At the ωB97M-V//ωB97X-D3(BJ) level, the fragmentation of gas-phase HfF2(NH3)⁺ to NH3⁺ and neutral HfF2 (remark: not checked against measurements; the spin-orbit correction may lower a closed shell slightly too much) shows a dissociation energy at 0 K of 4.94 eV. At the ωB97M-V//ωB97X-D3(BJ) level, the gas-phase dissociation SiOFBr⁻ → SiFBr⁻ + O (remark: not checked against measurements) shows a dissociation energy at 0 K of 6.17 eV. At the ωB97M-V//ωB97X-D3(BJ) level, the gas-phase dissociation HfCl3(O2CH)⁻ → HfCl3⁻ + O2CH (remark: not checked against measurements) shows a dissociation energy at 0 K of 5.38 eV. At the ωB97M-V//ωB97X-D3(BJ) level, O atom loss from gas-phase SeO2(OH)⁻ to give SeO(OH)⁻ (remark: not checked against measurements) shows a dissociation energy at 0 K of 4.94 eV.